{"formula": "CaAl2O4", "sg": "P21/m", "case": "Mo substituting for Ca, 1 in 4", "xc": "HSE06 hybrid DFT", "remark": "doubtful: the result may have an error that comes from the set-up or the analysis", "average bond length at the dopant site (7 nearest neighbors) [Å]": 2.468}
{"formula": "Mg1 Sr4 Zn3", "sg": "#25", "case": "substitutional Hf impurity at the Sr site (HfSr) (next to 2 Mg and 5 Zn), site fraction 1/16", "xc": "r2SCAN meta-GGA", "average bond length at the dopant site (7 nearest neighbors) [Å]": 2.973, "relative change in volume per atom [%]": -4.444}